Compound, Symmetry, Case, Functional, Result
beta-gallium sesquioxide, C2/m, "oxygen–oxygen defect pair (O_i–O_i), C1-symmetric defect at the 3-fold O site, q = +2", PBEsol at r²SCAN's lattice, mean distance from O to 2 O neighbours (for the other of the defect's two O) 1.423 Å; mean distance from O to 2 O neighbours (for one of the defect's two O) 1.425 Å
monoclinic hafnium(IV) oxide, -, "oxygen–oxygen defect pair (O_i–O_i), C1-symmetric defect with net charge +2", HSE06 at r²SCAN's lattice, "mean distance from O to 2 O neighbours (for the defect's O with the shorter distance to its nearest O, 96-site cell, one k-point) 1.428 Å; bond length O-O (the 2nd shortest at the defect, 96-site cell, one k-point) 1.457 Å"